Simulation summary

crystal & space group & case & method & remark & result \\
\hline
4H-SiC & P63mc & interstitial C, net spin 2 μB at charge 0 and 1 μB at charge -1, in a metastable form at charge 0 & HISS & such values missed their lab check & photoluminescence linewidth at 0 K for recombination of a valence-band hole with the defect in charge state -1 0.52 eV \\
gaseous SiF4(NMe3) & - & name: tetrafluoro(trimethylamine)silicon & ωB97M-V//ωB97X-D3(BJ) & not checked against measurements; the ion is at best metastable & VDE (fragmented anion, loosely held together) 1.50 eV \\
third transition state in the aqueous cleavage of the Si-O bond of Si(OSiH3)(OH)F-OSiH3 (a cluster model of SiO2) by water & - & 3 further explicit waters, in pure water, associative path; at this point: Si-O breaks & B3LYP-D4/C-PCM & - & interatomic distance r(Si-O) for the bond to the departing group 2.278 angstrom; imaginary frequency magnitude 140 cm^-1 \\
amorphous Si3N4 with 4.3 NH2 and 4.3 NH per nm² & - & reaction N-H* + Ta(NtBu)(NMe2)3 → N-Ta(NHtBu)(NMe2)3* (Ta(NtBu)(NMe2)3 = (tert-butylimido)tris(dimethylamido)tantalum), 1.16 nm² cell & ωB97M-V//r2SCAN+rVV10 & r2SCAN+rVV10 missed its lab check on barriers; crowded by its periodic images; its edge-sharing tetrahedra may be unusually reactive; one patch of a glass that a learned potential made; the slab has a lower form & E$_{TS}$ − E$_{IS}$, with the adsorbed state as initial state (IS) 0.83 eV \\
Al vacancy on Au-terminated fluorite AuAl2(100) & - & ideal bulk truncation, energetically most favorable termination & DFT-PBEsol & not checked against measurements; its lowest form is 2 × Al vacancy plus Al adatom; a lower form of the defect may exist; this ideal face wouldn't be stable in equilibrium & effective formation energy for the stoichiometric composition of the bulk at 300 °C, relative to that bulk 0.37 eV \\
reaction SiF$_{3}$(g) → SiF$_{2}$(g) + F(g) & - & - & r2SCAN-D4//ωB97X-D3(BJ) & not checked against measurements & bond dissociation energy D_0 4.78 eV \\
AlBr on the Al/Sc-terminated (111) surface of Al$_{3}$Sc & - & - & RPBE//rev-vdW-DF2 & the same calculation in rev-vdW-DF2 missed its lab check & adsorption energy, with more negative values meaning stronger binding -1.82 eV; formation energy w.r.t. Al(s) + HBr(g) + H$_{2}$(g) -1.50 eV \\
gaseous VCl3(OEt) & - & name: trichloro(ethoxo)vanadium & binary-encounter-Bethe (BEB) theory on Hartree-Fock orbitals with an ωB97M-V threshold & not checked against measurements; Hartree-Fock's electronic state may differ from DFT's & rate coefficient for ionization by electron impact (Maxwell–Boltzmann distribution, k_BT_e = 2 eV) 2.6e-16 m³/s; rate coefficient for ionization by electron impact (Maxwell–Boltzmann distribution, k_BT_e = 3 eV) 2.5e-15 m³/s; rate coefficient for ionization by electron impact (Maxwell–Boltzmann distribution, k_BT_e = 5 eV) 1.9e-14 m³/s; rate coefficient for ionization by electron impact (Maxwell–Boltzmann distribution, k_BT_e = 10 eV) 1.1e-13 m³/s \\
amorphous indium gallium zinc oxide with an atomic ratio of In:Ga:Zn = 1:3:2 & - & O atom (bonded to 1 In, 1 Ga and 1 Zn; 3.44 Å from the defect) at interstitial H (charge +1; as a hydroxyl; nearest metals Ga at 2.5 Å, Zn at 2.6 Å, Zn at 2.6 Å, Zn at 2.7 Å and Zn at 2.7 Å) & DFT-r2SCAN & not checked against measurements; a learned potential made the glass; without the cell's charged background, about 0.2 eV higher per unit of positive charge; with the core hole its sign may differ & O 1s XPS binding energy shift (initial-state approximation) referenced to the mean of all O sites in the defect-free film -0.54 eV; initial-state O 1s core-level binding energy shift relative to the same atom in the defect-free structure 0.30 eV \\
wurtzite AlN with Zn on 8.33% of the cation sites and Zr on 8.33% of the cation sites & - & (0001) film at 0% biaxial strain, one quasi-random Al40Zn4Zr4N48 cell & r2SCAN+rVV10 & not checked against measurements & basal-plane static dielectric constant at fixed strain 8.84; ε$_{33}$^S (static) 11.69 \\
alpha-Al2O3 & R-3c & Pb on Al's site & DFT-HSE06 & this method missed its lab check & most positive stable charge state 1 e; lower limit of the stable charge states -1 e \\
adsorbed NH on TMS-capped α-cristobalite SiO$_{2}$(101), 2.4 O-TMS/nm² and 2.4 OH/nm² & - & coverage 0.61 per nm², reacted: CH4N (with CH3 from the surface, on Si) & ωB97M-V//r2SCAN+rVV10 & not checked against measurements; one of several forms of this termination; other products may be lower & reaction energy for chemisorption from the gas, with reaction at the surface (negative = exothermic) -4.49 eV \\
Ge-Ge bond oxidation by aqueous H$_{2}$O$_{2}$ in wet etching of germanium (modeled as a GeH$_{2}$F-GeH$_{3}$ cluster) & - & 3 additional explicit water molecules, 1 M etchant, stepwise oxidation & ωB97M-V/SMD//B3LYP-D4 & this method missed its lab check & E$_{el}$(reactant complex) − E$_{el}$(separated reactants) -29.2 kJ/mol; E$_{elec}$ rel. to isolated reactants (TS1, Ge-O formation, 2 × H transfer) 16.1 kJ/mol; adduct-intermediate electronic energy measured from the reactants at infinite separation 14.7 kJ/mol; electronic energy of the second transition state relative to the separated reactants (2 Ge-O bonds form, Ge-Ge breaks and O-O breaks) 82.0 kJ/mol; electronic energy of the product complex relative to the isolated reactants -408.7 kJ/mol \\
amorphous indium gallium zinc oxide with an atomic ratio of In:Ga:Zn = 4:2:3 & - & O atom (neighbours Zn at 1.95 Å (which has 4 O), Ga at 1.99 Å (5 O), In at 2.10 Å (5 O)), quenched sample no. 2, free of defects, convolved with a 1 eV broadening function, energies calibrated on the observed peak of ZnO & r2SCAN with a full core hole & not checked against measurements; a learned potential made the glass & σ$_{peak}$ (O K-edge absorption, 1st of 4 peaks) 0.97 Mb; O K-edge XAS peak cross-section (peak 2 of 4) 0.65 Mb; σ$_{peak}$ (O K-edge XAS, peak 3 of 4) 0.40 Mb; photoabsorption cross-section σ at O K-edge peak 4 of 4 0.38 Mb \\
rutile TiO2 with 1 Zr for Ti in 8 formula units & - & (110) film at +2% biaxial strain, space group Cm, the ideal rutile cell's axes a ≤ b, single domain at 0 K and fixed strain & DFT (LDA) & the same calculation in r2SCAN+rVV10 missed its lab check; functionals disagree on how polar it is; for one orientation of the dopants; the cell is polar, so this may be a frozen ferroelectric's response; its symmetry isn't settled; undoped rutile TiO2 comes out much too soft & effective out-of-plane k value over ±1 MV/cm 88.1; out-of-plane ΔP at 1 MV/cm 7.71 μC/cm2; volumetric energy storage density (ESD) at 1 MV/cm applied across the film thickness 3.81 J/cm³ \\
CsCl-type AgLi & Pm-3m & J ∥ [001] on (110), single crystal, Fuchs-Sondheimer-type diffuse surfaces with p = 0 & r2SCAN + a Boltzmann size-effect model & not checked against measurements; its bulk resistivity comes from a calculation that missed its lab check & film resistivity ρ at t = 5 nm, T = 295 K 13.0 μΩ cm; film resistivity ρ at t = 10 nm, T = 295 K 10.5 μΩ cm; film resistivity ρ at t = 20 nm, T = 295 K 9.04 μΩ cm \\
dissociation of [Co(C$_{3}$H$_{3}$O$_{4}$)(H$_{2}$O)$_{5}$]⁺ into [Co(C$_{3}$H$_{2}$O$_{4}$)(H$_{2}$O)$_{4}$], H$_{2}$O and H⁺ in water & - & ligand, in any protonation state: malonate & ωB97M-V/SMD//B3LYP-D4 with 12 explicit outer waters & this method missed its lab check; the method's mean absolute error on like measurements is 1.6 log units & acid ionization constant (pK_a) at 25 °C 0.5; standard Gibbs energy of reaction (Δ$_{r}$G°) at 25 °C 3.1 kJ/mol \\
(CH3)2NNH2 on the N/Ti-terminated (100) surface of TiN & - & - & RPBE//rev-vdW-DF2 & the same calculation in rev-vdW-DF2 missed its lab check & adsorption energy, with more negative values meaning stronger binding -0.02 eV; E$_{form}$ (ref. CH$_{4}$(g), NH$_{3}$(g), H$_{2}$(g)) 3.89 eV \\
Cu (111), bare & - & reaction Hf(OtBu)4 → C16H35HfO4* + H* (by C-H scission; Hf(OtBu)4 = tetrakis(tert-butoxo)hafnium) at a full inhibitor layer of butylphosphonic acid (bound by BuPO3H2 → PC4H10O3* + ½ H2; 5.4 per nm²), at a gas pressure of 10 Pa, in a 1.48 nm² simulation cell & transition-state theory on r2SCAN+rVV10 & not checked against measurements; a surface atom is drawn up, over an unknown barrier; from a constrained structure, not a true saddle; the final products' energy is unknown; with estimated vibrations & common logarithm of the net per-site reaction rate in s⁻¹ at 150 °C, competition from other reactions ignored -39.8; common logarithm of the net per-site reaction rate in s⁻¹ at 250 °C, competition from other reactions ignored -33.3; common logarithm of the net per-site reaction rate in s⁻¹ at 350 °C, competition from other reactions ignored -28.8 \\
monoclinic HfO$_{2}$ & P2$_{1}$/c & arsenic replacing hafnium, μ$_{tot}$(q = -4) = 1 μB, μ$_{tot}$(q = -5) = 0 μB & HISS & it has rearranged away from the named sites; one charge is never the lowest (negative U); an unsure charge correction; such barriers missed their lab check, and real ones can be far lower & classical electron capture barrier at charge -4 from the configuration coordinate diagram 0.04 eV; ΔE$_{b}$ for e⁻ capture (Marcus), initial charge state -4 0.04 eV \\
C solute at the Ru(0001)∥BLG coincidence-lattice interface & - & most stable interstitial site, one solute atom per 0.82 nm², matched at 13:16 surface cells, rotated by 13.9°, graphene strained by -1% and -1% & r2SCAN+rVV10 & not checked against measurements; an idealized interface, with no sites tried inside the graphene & segregation energy from interstitial solution in bulk ruthenium (negative when the solute is bound) -0.26 eV \\
monocation [Ru(C$_{2}$O$_{4}$)(H$_{2}$O)$_{4}$]⁺ in water solution & - & octahedral, doublet, ligand bound by 2 carboxyl O; ligand, in any protonation state: oxalate & ωB97M-V/SMD//B3LYP-D4 with no outer waters & - & Wiberg bond order, Ru–carboxyl O (minimum) 0.47; max WBI(Ru–O_carboxyl) 0.49; minimum Ru–water Wiberg bond order 0.30; largest Ru–O(water) Wiberg bond index 0.39 \\
reaction Ti(CH3NCH2)* → Ti* + CH3NCH2* on Si-terminated C49-TiSi2(021) (axes a < c < b) & - & - & r2SCAN+rVV10//rev-vdW-DF2 & the same calculation in rev-vdW-DF2 missed its lab check; the surface itself rearranges & activation barrier relative to the adsorbed reactant 1.26 eV \\
polar dissociation of an isolated VO(NH$_{2}$)$_{3}$ molecule to VO(NH$_{2}$)$_{2}$⁺ and NH$_{2}$⁻ by electron impact & - & - & B2GP-PLYP-D3(BJ)//ωB97X-D3(BJ) & not checked against measurements & reaction threshold energy from thermochemistry at 0 K 10.08 eV \\